Calculated properties

Within hybrid DFT (HSE06), the (100) surface of RbK2OsO4 in I-4m2 (12.7 Å film) is found to have an electron affinity of 3.28 eV. Within HSE06+D3, a sheet of ZnPS$_{3}$ in P$\bar{1}$ (2 layers thick) is found to have an electron affinity of 2.86 eV. Within DFT-LDA, a (11$\bar{2}$0) slab of Cd$_{3}$Zn$_{2}$SeTe$_{4}$ in R3m (film thickness 8.8 Å) (remark: doubtful: it includes the strain energy of another functional's geometry) is found to have a surface energy of 0.34 J/m². A sheet of LaTe$_{2}$S was studied in hybrid DFT (HSE06) (remark: doubtful), where its work function equals 4.90 eV.